Simulation summary

[GGA-PBEsol] tetragonal As2 Co2 Nd1 (101) in I4/mmm, 7.4 Å thick film: average DOS within approximately ±0.2 eV of the Fermi level = 3.584 states/eV per atom, near-E_F spin polarization = 85.36 %, largest atomic spin magnetic moment = 3.175 μ_B
[GGA-PBEsol] orthorhombic Co1 Ga2 in Fddd: bulk modulus K = 124 GPa
[r²SCAN] Sn3Se4 in C2/m: average DOS within approximately ±0.2 eV of the Fermi level = 0.383 states/eV per atom
[LDA] PdAgF4 in C2/c, S substituting for F (2-fold site), 1 in 16 (remark: doubtful: it includes the strain energy of another functional's geometry): substitution energy = 0.95 eV
[r²SCAN] tetragonal Al4 Pt2 Rh1 Ru1 (110) in P4mm, 10.9 Å thick film: average DOS within approximately ±0.2 eV of the Fermi level = 0.315 states/eV per atom
[r²SCAN] monoclinic ordered In0.6Al0.4P0.8Sb0.2 in Cm: lattice parameter a = 7.192 angstrom, unit cell dimension b = 4.152 angstrom, c-axis lattice parameter = 17.15 angstrom
[GGA-PBEsol] orthorhombic Ba1 Mg5 Pt2 in Immm: average DOS within approximately ±0.2 eV of the Fermi level = 0.531 states/eV per atom, shear modulus (VRH average) = 22.90 GPa, Young's modulus (Voigt–Reuss–Hill average) = 59.20 GPa, VRH Poisson's ratio = 0.292, longitudinal wave velocity of the polycrystalline aggregate = 3.654 km/s, transverse elastic wave velocity in the polycrystal = 1.979 km/s
[r²SCAN] monoclinic ordered Ga0.4Al0.6P0.5Sb0.5 in Cm: formation energy from the elements = -0.36 eV atom⁻¹
[GAM] triclinic ordered Cd0.625Hg0.25Zn0.125S in P1, neutral Hg-on-Cd antisite (HgCd) (site 3 of 5), 32-atom simulation cell, with respect to the elemental phases (remark: doubtful: it includes the strain energy of another functional's geometry): energy of formation = 1.26 eV
[HSE06] tetragonal Ti1 W2 (001) in I4/mmm, 14.2 Å thick film: E_vac − E_F = 4.04 eV
[LDA] monoclinic ordered SnS1.6Se0.4 in C2/m, atomically thin sheet, 1 layer thick (remark: doubtful: it includes the strain energy of another functional's geometry): formation energy from the elements = -0.40 eV atom⁻¹
[LDA] trigonal ordered In0.25Al0.75As (11-20) in P3m1, 8.2 Å thick film (remark: doubtful: it includes the strain energy of another functional's geometry): surface energy γ = 0.75 J m⁻²
[vdW-DF-cx] monoclinic Hf1 S3 in P21/m, Mo on the Hf site (MoHf), substitution level 1/8: calculated widest band gap in the vicinity of the Fermi level = 0.464 eV, calculated gap between the highest occupied and lowest unoccupied levels = 0.464 eV; vs measured: undoped Hf1 S3 (ZrSe3 type, P21/m): optical gap 2.8 eV (optical absorption)
[PET-OMat-S (machine-learned potential)] cubic Sn1 Ti3 in Pm-3m, Na on the Sn site (NaSn), substitution level 1/8: substitution energy = 3.61 eV
[GGA-PBEsol] ellisite (Tl3AsS3) (remark: doubtful): total (electronic + ionic) dielectric constant = 25.4
[HISS+SOC] cubic F6 Sn1 Sr1 (001) in Fm-3m, 8.7 Å thick film: ionisation energy = 11.82 eV
[rev-vdW-DF2] monoclinic Ge1 Se1 Te1 in P21/c (remark: doubtful: the gap is so narrow that the bands may be inverted): m_h* (harmonic average over directions) = 0.344 m0
[r²SCAN+rVV10] orthorhombic Ca1 S2 Zn1 in Pmmn (remark: doubtful: it includes the strain energy of another functional's geometry): formation energy from the elements = -1.56 eV atom⁻¹
[HISS+SOC] monoclinic Pb4 S5 Sn1 (100) in C2/m, 12.0 Å thick film: ionisation energy = 5.23 eV
[WC] tetragonal ordered ScHf0.5Zr2Ti0.5 in P4/mmm, neutral O interstitial (O_i), 32-site supercell: average DOS within approximately ±0.4 eV of the Fermi level = 1.388 states/eV per atom
[r²SCAN] Pd5CuIn2 in Pbam, neutral N interstitial, 32-atom cell: average DOS within approximately ±0.4 eV of the Fermi level = 0.321 states/eV per atom
[r²SCAN] trigonal As2 O6 Pd1 (11-20) in P-31m, 7.3 Å thick film: surface energy γ = 0.96 J m⁻²
[HSE06] Sc4H11F in Cm, neutral O interstitial, 32-atom cell, from the pure elements (remark: doubtful: it includes the strain energy of another functional's geometry): energy of formation = -3.23 eV
[HSE06] triclinic In7 O12 Pb1 in P1, intermediate pair configuration (remark: doubtful: it includes the strain energy of another functional's geometry): defect pairing energy (negative when pairing is favourable) = -0.885 eV